compound, space group, system, method, result
HfSn₃S₄Se₂Te₂, No. 8, -1.6% equibiaxial strain in (001), r2SCAN+D3(BJ), longest Sn–neighbour distance in the first coordination sphere 2.893 angstrom; lattice strain Δd/d_0 of the (001) planes 0.853 %
β-stannous sulfide, No. 63, -, r2SCAN+rVV10, longest Sn–neighbour distance in the first coordination sphere 2.892 angstrom
AgSnTlS₃, No. 63, -0.8% equibiaxial strain in (001), r²SCAN, longest Sn–neighbour distance in the first coordination sphere 3.015 angstrom; lattice strain Δd/d_0 of the (001) planes 0.457 %
PdSn₄, No. 68, -, r²SCAN, longest Sn–neighbour distance in the first coordination sphere 2.816 angstrom
alpha-stannous selenide, No. 62, -, r2SCAN+rVV10, longest Sn–neighbour distance in the first coordination sphere 2.776 angstrom
Cu₅AuSn₂, No. 38, -0.75% equibiaxial strain in (001), r²SCAN, longest Sn–neighbour distance in the first coordination sphere 3.021 angstrom; lattice strain Δd/d_0 of the (001) planes 1.091 %
Sn6H16O4P2, P-1, -, HSE06+D3, longest Sn–neighbour distance in the first coordination sphere 1.714 angstrom
Ni3Sn4, C2/m, -1.2% uniaxial strain along [100], r²SCAN, longest Sn–neighbour distance in the first coordination sphere 2.930 angstrom; avg. transverse strain ε_T 0.303 %